1. Ga_Si point defect with 3 Ti, 3 Ge and 1 Si neighbours in amorphous Ti$_{0.50}$(Si,Ge)0.50 at its contact with the Si$_{0.5}$Ge$_{0.5}$ substrate (site 9 of sample 7): r²SCAN (VASP, relaxed) E$_{seg}$ relative to the bulk -0.623 eV, change in n-type Schottky barrier height -0.0421 eV, ΔV (doped − undoped) -0.122 Å³
2. sulfur incorporated interstitially in an amorphous Ti$_{0.62}$(Si,Ge)0.38 film contacting Si$_{0.5}$Ge$_{0.5}$ (site 3 of sample 3, with 4 titanium, 2 germanium and 1 silicon neighbors): HSE06 + SOC E$_{seg}$ relative to the bulk -2.07 eV, change in n-type Schottky barrier height -0.0118 eV
3. interstitial C in an amorphous Ti$_{0.50}$Si$_{0.50}$ contact film on Si (site 1, coordinated to 1 Ti, sample 11): PET-MAD (a learned potential, unrelaxed) E$_{seg}$ relative to the bulk 0.36 eV
4. P_Si defect coordinated to 3 Ge and 1 Si at site 2 in plane 2 of Si$_{0.5}$Ge$_{0.5}$/a-Ti$_{0.50}$(Si,Ge)0.50 junction sample 11: r²SCAN (VASP, relaxed) E$_{seg}$ relative to the bulk -0.445 eV, change in n-type Schottky barrier height -0.714 eV, ΔV (doped − undoped) -0.573 Å³
5. substitutional indium impurity at the amorphous-Ti$_{0.50}$Si$_{0.50}$-on-Si contact (sample 19, atomic plane 2, Si site 4, first shell of 1 Ti and 4 Si): r²SCAN (VASP, relaxed) E$_{seg}$ relative to the bulk -1.13 eV, change in n-type Schottky barrier height 0.318 eV, ΔV (doped − undoped) 7.42 Å³
6. P for Si in plane 4 (site 2, with 4 Si as neighbours) at a contact of amorphous Co0.50Si0.50 on Si, sample 1: r²SCAN (VASP, relaxed) E$_{seg}$ relative to the bulk -0.613 eV, change in n-type Schottky barrier height -0.568 eV, ΔV (doped − undoped) -1.22 Å³
7. substitutional indium impurity at the amorphous-Pt$_{0.50}$Si$_{0.50}$-on-Si contact (sample 3, atomic plane 1, Si site 1, first shell of 2 Pt and 2 Si): PET-MAD (a learned potential, unrelaxed) E$_{seg}$ relative to the bulk 0.109 eV
8. silicon contacted by amorphous Pt$_{0.50}$Si$_{0.50}$ (sample 1) with S in place of Si at site 1 of plane 1 (4 neighboring Si atoms): HSE06 + SOC E$_{seg}$ relative to the bulk -1.73 eV, change in n-type Schottky barrier height -0.503 eV
9. Sb in a void of the film (site 2, with 4 Zr and 5 Si as neighbours) at a contact of amorphous Zr0.50Si0.50 on Si, sample 2: r²SCAN (VASP, relaxed) E$_{seg}$ relative to the bulk -1.14 eV, change in n-type Schottky barrier height -0.00393 eV, ΔV (doped − undoped) 19.5 Å³
10. substitutional boron impurity at the amorphous-Zr$_{0.50}$Si$_{0.50}$-on-Si contact (sample 2, atomic plane 2, Si site 2, first shell of 1 Zr and 4 Si): PET-MAD (a learned potential, unrelaxed) E$_{seg}$ relative to the bulk 0.0674 eV
11. C-on-Si substitution with 3 Ti, 2 Ge and 1 Si neighbours at the a-Ti$_{0.50}$(Si,Ge)0.50-on-Si$_{0.5}$Ge$_{0.5}$ contact (layer 1, site 1, sample 2): r²SCAN (VASP, relaxed) E$_{seg}$ relative to the bulk -0.808 eV, change in n-type Schottky barrier height 0.158 eV, ΔV (doped − undoped) -15.0 Å³
12. In_Ge at the a-Ti$_{0.33}$(Si,Ge)0.67/Si$_{0.5}$Ge$_{0.5}$ interface (layer 3, site 4, neighbors: 1 Ti + 1 Ge + 3 Si, sample 4): r²SCAN (our DFT code, unrelaxed, spin orbit: False) E$_{seg}$ relative to the bulk -0.735 eV, change in n-type Schottky barrier height 0.487 eV
13. As for Si in plane 5 (site 1, with 4 Si as neighbours) at a contact of amorphous Ti0.50Si0.50 on Si, sample 1: r²SCAN (VASP, relaxed) E$_{seg}$ relative to the bulk -0.195 eV, change in n-type Schottky barrier height -0.590 eV, ΔV (doped − undoped) 2.78 Å³
14. Al-on-Si substitution with 1 Ti, 2 Ge and 2 Si neighbours at the a-Ti$_{0.50}$(Si,Ge)0.50-on-Si$_{0.5}$Ge$_{0.5}$ contact (layer 1, site 2, sample 9): HSE06 + SOC E$_{seg}$ relative to the bulk -1.04 eV, change in n-type Schottky barrier height 0.202 eV
15. wide sample 4 of the Si/amorphous Ti$_{0.50}$Si$_{0.50}$ interface with Se in place of Si at site 4 of layer 1 (surrounded by 3 Ti and 2 Si): PET-MAD (a learned potential, unrelaxed) E$_{seg}$ relative to the bulk -1.74 eV
16. substitutional arsenic impurity at the amorphous-Mo$_{0.33}$Si$_{0.67}$-on-Si contact (sample 1, atomic plane 1, Si site 1, first shell of 1 Mo and 4 Si): HSE06 + SOC E$_{seg}$ relative to the bulk -0.523 eV, change in n-type Schottky barrier height -0.0288 eV
17. As_Si defect coordinated to 1 Ge and 3 Si at site 2 in plane 4 of Si$_{0.5}$Ge$_{0.5}$/a-Ti$_{0.50}$(Si,Ge)0.50 junction sample 9: r²SCAN (VASP, relaxed, k points: 4) E$_{seg}$ relative to the bulk -0.247 eV, change in n-type Schottky barrier height -0.544 eV, ΔV (doped − undoped) 4.89 Å³
18. B_Si defect coordinated to 2 Ge and 2 Si at site 1 in plane 3 of Si$_{0.5}$Ge$_{0.5}$/a-Ti$_{0.50}$(Si,Ge)0.50 junction sample 6: r²SCAN (VASP, relaxed) E$_{seg}$ relative to the bulk -0.302 eV, change in n-type Schottky barrier height 0.364 eV, ΔV (doped − undoped) -12.8 Å³
19. S-doped a-Ni$_{0.50}$Ge$_{0.50}$/Ge contact (sample 3, dopant on Ge site 2 in the film, coordination 2 Ni + 3 Ge): PET-MAD (a learned potential, unrelaxed) E$_{seg}$ relative to the bulk -1.69 eV
20. silicon contacted by amorphous Ti$_{0.50}$Si$_{0.50}$ (sample 6) with B in place of Si at site 1 of plane 4 (4 neighboring Si atoms): HSE06 + SOC E$_{seg}$ relative to the bulk -0.915 eV, change in n-type Schottky barrier height 0.806 eV
21. Al-doped a-Ti$_{0.33}$Si$_{0.67}$/Si contact (sample 1, dopant on Si site 3 in the film, coordination 5 Ti + 2 Si): PET-MAD (a learned potential, unrelaxed) E$_{seg}$ relative to the bulk -0.565 eV
22. Sb for Si in plane 3 (site 1, with 4 Si as neighbours) at a contact of amorphous Co0.50Si0.50 on Si, sample 2: HSE06 + SOC E$_{seg}$ relative to the bulk -0.871 eV, change in n-type Schottky barrier height -0.737 eV
23. Sn-doped a-Ti$_{0.50}$Si$_{0.50}$/Si contact (sample 11, dopant on Si site 1 in the film, coordination 6 Ti + 2 Si): PET-MAD (a learned potential, unrelaxed) E$_{seg}$ relative to the bulk 0.567 eV
24. wide model 1 of the a-Ti$_{0.50}$Si$_{0.50}$/Si interface with P_Si in plane 3 (site 1, 4 Si in the first shell): HSE06 + SOC E$_{seg}$ relative to the bulk -0.501 eV, change in n-type Schottky barrier height -0.150 eV